Simulation summary

Crystal, Space group, Case, Functional, Remark, Result
CuAl2, I4/mcm, "N migration by the interstitial mechanism, in the fastest direction, along [001], under 1 bar of N2, as if the solution stayed dilute and no compound formed", RPBE + harmonic transition-state theory on rescaled r2SCAN geometries and vibrations, "not checked against measurements; beyond the dilute limit, so only a formal value", log10 of the permeability in atoms/(m s) (100 °C) 8.5; log10 of the permeability in atoms/(m s) (400 °C) 12.8; log10 of the permeability in atoms/(m s) (800 °C) 14.8
BH₂OC(CF₃)(CHC(CF₃)(O))* → hfac* + BH₂* on Ru(0001), -, hfac: hexafluoroacetylacetonate, rev-vdW-DF2, not checked against measurements, reaction energy (each species adsorbed separately) 0.32 eV
"Si(110), with one H on each top Si atom versus amorphous SiO2 with 4.1 OH per nm²", -, "initial uptake of methylsilane with no inhibitor, precursor pressure of 10 Pa", transition-state theory on ωB97M-V//r2SCAN+rVV10 (no better than guessing on published processes), "r2SCAN+rVV10 missed its lab check on sticking probabilities; first steps on ideal surfaces, not a film's selectivity; one patch of a glass that a learned potential made; the slab has a lower form; this approach missed its lab check on selectivity; uptake on H-terminated Si(110) may be too low", log10 of the uptake rate on H-terminated Si(110) over that on SiO2 (400 °C) -9.1; log10 of the uptake rate on H-terminated Si(110) over that on SiO2 (500 °C) -7.7; log10 of the uptake rate on H-terminated Si(110) over that on SiO2 (600 °C) -6.7
amorphous HfO₂ with 6.7 OH/nm², -, "reaction [C5H7O2]* + MoCl5 → Cl* + [C5H7O2]MoCl4* at a full inhibitor layer of acetylacetone (enol) (bound by Hacac + OH* → C5H7O2* + H2O; 3.3 per nm²), less one molecule per cell,, 1.19 nm² surface unit cell, gas-phase pressure of 10 Pa", transition-state theory on optB88-vdW//r2SCAN+rVV10, "not checked against measurements; its electronic state is in doubt; one patch of a glass that a learned potential made; the product can fall back, so it assumes a further step that takes 1 s; with estimated vibrations", "log10 of the net rate per site in s⁻¹, ignoring competing reactions (250 °C) -11.3; log10 of the net rate per site in s⁻¹, ignoring competing reactions (400 °C) -11.9; log10 of the net rate per site in s⁻¹, ignoring competing reactions (550 °C) -12.2"
cubic BP, -, "Mo on the B site (MoB), atoms exchanged with reservoirs of the pure elements", DFT-HSE06, a hybrid suits this metal reservoir poorly; not checked against measurements, formation energy with Fermi level in mid gap 4.98 eV; most stable charge with Fermi level in mid gap 0.00 e; formation energy with Fermi level at valence band top (charge +1) 4.23 eV; formation energy with Fermi level at valence band top (charge 0) 4.98 eV; formation energy with Fermi level at valence band top (charge -1) 6.39 eV
TaNCl₃* → TaCl₃* + N* on ε-TaN(101̄1) (N-terminated), -, -, rev-vdW-DF2, the saddle is mainly another motion than the bond's breaking, Ta-N distance in the transition state (breaking bond) 3.63 Å; magnitude of the transition state's imaginary frequency (rigid slab) 44 cm-1; net Bader charge on the adsorbate in the transition state -1.21 e; zero-point correction to the forward barrier -0.02 eV
elementary step CCC* → C2* + C* on CoSi₂(111) with Si termination, -, -, harmonic transition-state theory on r2SCAN+rVV10//rev-vdW-DF2, the same calculation in rev-vdW-DF2 missed its lab check on barriers; the surface itself rearranges, "log10 of the forward rate constant in s⁻¹ (200 °C) 4.8; log10 of the forward rate constant in s⁻¹ (300 °C) 6.3; log10 of the forward rate constant in s⁻¹ (400 °C) 7.4; log10 of the backward rate constant in s⁻¹ (300 °C, per site at unit coverages) 9.5"
diamond-cubic Ge, No. 227, "substitutional Cr atom (CrGe), q = -1, 3 unpaired spins, without phonon-carrier scattering", r2SCAN + T-matrix and Boltzmann transport, this method missed its lab check on dopants that give free carriers; leaves out scattering by the defect's spin or reorientation, lattice thermal conductivity at 300 K (1e17 defects/cm³) 59.5 W/(m K); lattice thermal conductivity at 300 K (1e18 defects/cm³) 55.4 W/(m K); lattice thermal conductivity at 300 K (1e19 defects/cm³) 43.1 W/(m K); lattice thermal conductivity at 300 K (1e20 defects/cm³) 22.7 W/(m K); lattice thermal conductivity at 300 K (1e21 defects/cm³) 7.78 W/(m K)